| formula | symmetry | system | functional | remark | smallest-magnitude principal component of A(²⁷Al) [MHz] | ²⁷Al principal hyperfine constant A_ii (middle in magnitude) [MHz] | largest-magnitude principal value of the ²⁷Al hyperfine tensor [MHz] |
|---|---|---|---|---|---|---|---|
| wurtzite AlN | P63mc | B on Al's site next to Sc on Al's site, charge -1, spin 1/2, about C1 symmetry, nucleus: Al with 4 N at 1.90 to 1.94 Å, 2.84 Å from the atom with the most spin | HSE06 | the isotropic part lacks core polarization | 15.5 | 16.1 | 39.5 |
| α-aluminum oxide | R-3c | pair made of an O vacancy and substitutional Y on the Al site (V_O–Y_Al), charge -1, spin 1/2, about C1 symmetry, nucleus: Al with 5 O at 1.88 to 2.07 Å, 2.87 Å from the atom with the most spin | HSE06 | the isotropic part lacks core polarization | 402 | 405 | 448 |